First-principles data

We ran r2SCAN on Li14Ba8Sr9H48 in Fm-3m and found that its cell volume per atom is 12.5 Å3/atom.
We ran r2SCAN on TiRhGe in Pnma and found that its cell volume per atom is 15.1 Å3/atom.
We ran r2SCAN on Hf₂₃In₁₂ in P-62m (no spin) and found that its cell volume per atom is 22.0 Å3/atom.
When KNbB₂O₆ in Cmc2₁ is calculated with r2SCAN, the cell volume per atom is 14.7 Å3/atom.
We ran r2SCAN+rVV10 on Lu₄C₃ in I-43d and found that its cell volume per atom is 15.4 Å3/atom.
When Bi2MoO5Cl2 in C2/m is calculated with r2SCAN+rVV10, the cell volume per atom is 16.9 Å3/atom.
We ran r2SCAN on CsSbSe2 in P21/c and found that its cell volume per atom is 38.2 Å3/atom.
When SrPb4Bi5Cu5O10Se5 in P4/n is calculated with r2SCAN, the cell volume per atom is 18.6 Å3/atom.
We ran r2SCAN on Hg₃Ga₂S₆ in Fdd2 (no spin) and found that its cell volume per atom is 23.5 Å3/atom.
We ran r2SCAN on Cs4BeAl3Ti3O12(AsO4) in P1 and found that its cell volume per atom is 17.6 Å3/atom.
When Pt₅Ge₂ in C2/c is calculated with r2SCAN, the cell volume per atom is 16.2 Å3/atom.
When Ru₈GeSi₇ in Pm-3m is calculated with r2SCAN, the cell volume per atom is 12.5 Å3/atom.
We ran r2SCAN on HfZr2Au2N2 in R-3m and found that its cell volume per atom is 15.4 Å3/atom.
When Si₄O₅(PO₄)₂ in P1 is calculated with r2SCAN+rVV10, the cell volume per atom is 14.2 Å3/atom.
When CoCuIn₂Sn₄ in C2/m is calculated with r2SCAN, the cell volume per atom is 21.4 Å3/atom.
We ran r2SCAN on Rb₁₃K₄CuC₁₈O₁₈N₁₈ in C2 and found that its cell volume per atom is 15.8 Å3/atom.
When PbSn6GeTe8 in Fm-3m is calculated with r2SCAN+rVV10, the cell volume per atom is 31.3 Å3/atom.
When NiCu₂In₅Sn in P3m1 is calculated with r2SCAN, the cell volume per atom is 20.4 Å3/atom.
We ran r2SCAN+rVV10 on ZrSn₂Te₄ in Pbam and found that its cell volume per atom is 34.1 Å3/atom.
We ran r2SCAN on Rb₃Ca₂SbO₆ in C2/m and found that its cell volume per atom is 16.2 Å3/atom.
We ran r2SCAN on ErHfN₂ in Fd-3m and found that its cell volume per atom is 12.6 Å3/atom.
We ran r2SCAN+rVV10 on Ge₉Se₁₆F₄ in I-4 and found that its cell volume per atom is 26.9 Å3/atom.
We ran rev-vdW-DF2 on InO in I4/mmm and found that its cell volume per atom is 14.6 Å3/atom.
We ran r2SCAN+rVV10 on K₅TlBi₄Se₂S₈ in R-3m and found that its cell volume per atom is 27.1 Å3/atom.